orthorhombic intermetallic PtNi$_3$Al$_4$(100) [Cmmm, orthorhombic], slab thickness = 11.6 Å
functional: PBEsol
work function: 4.37 eV

orthorhombic Sr$_4$Au$_4$AsPBi$_2$ [Imm2, orthorhombic], neutral V$_{\mathrm{Bi}}$, supercell size: 24 atoms, reference: pure elements
functional: PBEsol
remark: doubtful
formation energy: 1.27 eV

tantalum sulfide TaS$_2$, 2D sheet
functional: BLYP
calculated band gap: 0.00 eV

cubic magnesium telluride MgTe(110) [F-43m, cubic], slab thickness = 16.1 Å
functional: PBE
mean distance to the nearest neighbour: 2.782 Å
distance between the film's outermost nuclei: 14.17 Å
shortest distance between two atoms: 2.741 Å

rhombohedral indium gallium selenide InGaSe$_2$ [R3m, rhombohedral]
functional: PET-OMAD-S+D3(BJ) (machine-learned potential)
remark: without LO-TO splitting
highest zone-center phonon frequency: 269 cm⁻¹

trigonal bismuth aluminum sulfide BiAlS$_3$ [P3m1, trigonal]
functional: LDA
formation energy: -0.71 eV per atom

AlCl3 [C2/m], 2D sheet, 3 layers
functional: PBE+D3(BJ)
electron affinity: 2.56 eV

2H-AlN(10-10), slab thickness = 10.8 Å
functional: LDA
ionization potential: 5.94 eV
observed: AlN (P63mc): ionisation energy = 9.5 eV (air-exposed epitaxial film, unchanged after sputter and anneal, synchrotron ARUPS)

cubic lithium antimonide Li$_3$Sb(110) [Fm-3m, cubic], slab thickness = 6.9 Å
functional: HSE06@PBE
electron affinity: 3.26 eV
observed: Li3Sb (hexagonal, P63/mmc): electron affinity = 2.9 eV (n-type photocathode)

trigonal PbBrI [P3m1, trigonal], 2D sheet, 2-layer
functional: HSE06@PBE
remark: doubtful
ionization potential: 7.32 eV

Ga3NPAs [Cm], (010) surface, 3.7 Å film
functional: MACE-MPA-0 (machine-learned potential)
surface energy: 0.45 J/m²

tetragonal intermetallic HfPtBi [I4mm, tetragonal]
functional: r²SCAN
remark: doubtful: it includes the strain energy of another functional's geometry
formation energy: -0.51 eV per atom

Zn3S2Se [Imm2], (100) surface, 7.6 Å film
functional: LDA
surface energy: 0.60 J/m²

B3 MgSe
functional: r²SCANh
calculated widest gap near the Fermi level: 3.905 eV
calculated gap between filled and empty levels: 3.905 eV
observed: band gap = 4.05 eV (zinc blende, 300 K)

hexagonal indium cobalt oxide InCoO$_3$ [P6$_3$/mmc, hexagonal]
functional: PBE
density of states within about 0.4 eV of the Fermi level: 0.600 states/eV per atom
spin polarisation near the Fermi level: -73.94 %
largest spin moment on one atom: 1.421 μB

rhombohedral titanium niobium carbide TiNbC$_2$ [R-3m, rhombohedral], neutral Ti$_{\mathrm{Nb}}$, supercell size: 28 atoms, reference: pure elements
functional: MACE-MPA-0 (machine-learned potential)
formation energy: -0.67 eV

orthorhombic tantalum niobium carbide TaNb$_2$C$_3$ [Immm, orthorhombic], Pb$_{\mathrm{Ta}}$, in-plane biaxial strain of +2%, (001) orientation (pseudocubic {110}), 1-in-5 substitution
functional: LDA
lattice constant a: 3.190 Å
lattice constant b: 4.510 Å
lattice constant c: 9.389 Å
mean distance from the doped site to its 6 nearest neighbours: 2.340 Å
change in volume per atom: 1.231 %

Ga4Al3BN4As4 [P3m1]
functional: PBEsol
density: 4.849 g/cm³
mean distance to the nearest neighbour: 1.957 Å
lattice constant a: 7.031 Å
lattice constant c: 5.810 Å
mean distance from Al to its nearest neighbour: 1.871 Å
mean distance from B to its nearest neighbour: 1.561 Å

rhombohedral PbSb$_2$Te$_4$ [R-3m, rhombohedral], 2D sheet, 2-layer
functional: HSE06
calculated smallest direct gap: 0.645 eV

tetragonal barium zirconium titanium oxide Ba$_2$ZrTiO$_6$ [P4mm, tetragonal], neutral H$_{\mathrm{i}}$, 30-atom supercell
functional: revPBE
remark: doubtful
net spin moment of the cell: 0.259 μB
largest spin moment on one atom: 0.073 μB

orthorhombic hafnium titanium zirconium nitride HfTiZr$_3$N$_5$ [Imm2, orthorhombic]
functional: r²SCAN
remark: doubtful: it includes the strain energy of another functional's geometry
energy of mixing from Hf2Zr3N5 and Ti2Zr3N5 in the Immm structure: 0.909 meV/atom

monoclinic Cd$_5$Se$_4$Te [Cm, monoclinic], Ag$_{\mathrm{Cd}}$ (next to 4 Se), site fraction 1/15
functional: vdW-DF-cx
remark: doubtful: it includes the strain energy of another functional's geometry
substitution energy: 1.80 eV

Mg4S2SeTe [Cmmm], neutral S vacancy, 32-atom cell
functional: B3LYP
calculated widest gap near the Fermi level: 1.100 eV
calculated gap between filled and empty levels: 0.800 eV

WMoSeTe3 [P21/m], sheet, 2 layers
functional: HSE06@PBE
electron affinity: 3.59 eV

cubic Cd$_4$Se$_3$S [Pm-3m, cubic], In$_{\mathrm{Cd}}$ (next to 6 Se), In doping level: 25%
functional: PBEsol
density of states within about 0.4 eV of the Fermi level: 0.132 states/eV per atom

rhombohedral intermetallic Au$_2$In$_3$Sn(11-20) [R3m, rhombohedral], slab thickness = 7.0 Å
functional: PBEsol
mean distance to the nearest neighbour: 2.802 Å
distance between the film's outermost nuclei: 4.934 Å
shortest distance between two atoms: 2.747 Å

hexagonal HfB$_2$
functional: PBE
calculated band gap: 0.00 eV
observed: band gap = 0 eV (a metal, no gap)

trigonal tantalum germanide TaGe$_2$ [P3$_2$12, trigonal], neutral H$_{\mathrm{i}}$, in the germanium-rich limit, using a cell of 27 atoms
functional: r²SCAN
remark: doubtful: it includes the strain energy of another functional's geometry
formation energy: 1.06 eV

hexagonal TiSSe [P6$_3$mc, hexagonal], 2D sheet, 2-layer
functional: PBE+D3(BJ)
density of states within about 0.2 eV of the Fermi level: 0.255 states/eV per atom

orthorhombic TiSi$_2$O$_6$ [C222, orthorhombic]
functional: PBEsol
formation energy: -2.92 eV per atom

monoclinic Ge$_3$Si$_3$N$_8$ [C2, monoclinic], S$_{\mathrm{N}}$ (site 2 of 4), site fraction 1/16
functional: LAK
remark: doubtful: it includes the strain energy of another functional's geometry
substitution energy: 4.35 eV

rhombohedral Bi$_3$SbTe$_6$ [R3m, rhombohedral], Hf$_{\mathrm{Bi}}$ (site 2 of 3), site fraction 1/12
functional: LDA
remark: doubtful: it includes the strain energy of another functional's geometry
substitution energy: -0.89 eV